At the rev-vdW-DF2 level, dissociation of adsorbed cyclo[C(CH(CH3)2)CH2CH2CH(CH3)CH2CH2] into cyclo[C(CH(CH3)2)CH2CH2CH(CH3)CH2CH]* and H* on Ru(0001) (remark: this method missed its lab check) shows a forward activation barrier from the adsorbed reactant of 0.53 eV.